First-principles data

r²SCAN+SOC gives a neutral Pt monovacancy (V_Pt) in Cu₉Pd₂Pt (P4/mmm, No. 123) (48-atom cell, chemical potentials of the pure elements) (remark: doubtful: it includes the strain energy of another functional's geometry) a defect formation energy of 1.9 eV.

rVV10 gives neutral antisite Ta on the W sublattice (Ta_W) (site 1 of 3) in W₃TaSSe₇ (P3m1, No. 156) (36-atom cell, chemical potentials of the pure elements) a defect formation energy of -0.7 eV.